First-principles data

- 3C-CSi, molybdenum replacing silicon (MoSi), defects of charge +2 at 1 × 10²⁰ cm⁻³, no scattering by free electrons or holes: HSE06 (partly with r2SCAN force constants) + T-matrix and Boltzmann transport (remark: the same calculation in r2SCAN missed its lab check on dopants that give free carriers; the defect's scattering is probably a little low; from a small supercell, whose images affect the defect strongly) mean phonon-defect scattering rate (2 THz) 0.69 ns⁻¹, mean phonon-defect scattering rate (3 THz) 4.9 ns⁻¹, mean phonon-defect scattering rate (4 THz) 31 ns⁻¹, mean phonon-defect scattering rate (6 THz) 350 ns⁻¹, mean phonon-defect scattering rate (8 THz) 110 ns⁻¹, mean phonon-defect scattering rate (12 THz) 93 ns⁻¹